Computed values

| Compound | Space group | Case | Theory | Remark | Result |
|---|---|---|---|---|---|
| B3N2P | C222 | neutral P_B (next to 3 N and 1 P), 24-atom cell, chemical potentials of the pure elements | r2SCAN+D4 | - | formation energy E_f 3.89 eV |
| (10-10)-oriented LaRhGa surface | P-62m | d_slab = 12.3 Å | GGA-PBEsol | - | WF 2.71 eV |
| InGa7Se4S4 | Pm | neutral v_S (site 2 of 4), 32-atom cell, chemical potentials of the pure elements | HSE06+D3(BJ) | doubtful: it includes the strain energy of another functional's geometry | formation energy E_f 3.78 eV |
| Ga2Al3As3Sb2 | I-4m2 | (100) surface, 6.2 Å film | r²SCAN | - | electron affinity χ 4.86 eV |
| HfPt2O6 | P-31m | - | r2SCAN+D3(BJ) | - | hole effective mass (harmonic mean over directions) 2.094 m_0 |
| pyrite-type SiN2 | - | B_N, 1 out of 16 | r²SCAN | doubtful: two programs disagree under PBEsol | max. atomic spin moment ms 0.536 μB |
| La8Ge5Bi | I-4 | neutral v_Ge (site 1 of 2), 28-atom cell, chemical potentials of the pure elements | rev-vdW-DF2 | doubtful: it includes the strain energy of another functional's geometry | formation energy E_f 2.97 eV |
| V5InC2 | Immm | - | r²SCAN | - | cell parameter a 3.103 Å; lattice parameter b 5.557 Å; unit-cell edge length c 11.15 Å; mass per unit volume 6.796 g cm⁻³; average nearest-neighbor distance 2.183 Å; average distance from C to its 7 nearest neighbors 2.128 Å |